Calculated properties

Crystal & Space group & Case & Theory & Spin population summed over all B atoms [electrons] & Spin population summed over all C atoms [electrons] & Spin population summed over all N atoms [electrons] \\
\hline
BN & F-43m & C on N's site next to a vacancy of B, charge -1, spin 1/2, about Cs symmetry & PBEsol on HSE06 geometries & 0.02 & 0.02 & 0.96 \\